uncovered (111) face of platinum, surface Pt atom (bonded to 9 Pt, and to Ru of the adsorbate; level with the adsorbate-free surface's top heavy atom) beside the adsorbed product of the step Ru(dmbd)(CO)3 → Ru(dmbd)(CO)2* + CO* (dmbd = 2,3-dimethylbutadiene), coverage 0.94 per nm² / r2SCAN on r2SCAN+rVV10 geometries (remark: the program warned about the relaxation's electronic state; the product may have lower forms) / atoms-in-molecules (AIM) charge on Pt in the ground state -0.15 e / Bader charge on Pt in the core-hole state, including the charge of the hole -0.09 e
Si2 Ti1 (Fddd), interstitial Pt atom (Pt_i) / r2SCAN / Pt Bader charge -2.92 e / atomic magnetic moment of platinum 0.0 μB / relaxation volume ΔV_rel 27.8 Å3 / minimum Pt-Si distance 2.23 Å / minimum Pt-Ti distance 2.64 Å
gaseous tetrakis(trifluorophosphine)platinum (Pt(PF3)4), Pt atom (bonded to 4 P), isolated molecule / r2SCAN on r2SCAN+rVV10 geometries / atoms-in-molecules (AIM) charge on Pt in the ground state -0.56 e / Bader charge on Pt in the core-hole state, including the charge of the hole -0.38 e
N1 Zr1 (Fm-3m), Pt diffusion via vacancies, on N's site, paired with a vacancy of N / r2SCAN / QB(Pt, TS) from Bader charge analysis -1.93 e / magnetic moment of Pt at the transition state 0.0 μB / transition-state relaxation volume 25.5 Å3 / shortest Pt-Zr interatomic distance at the saddle point 2.49 Å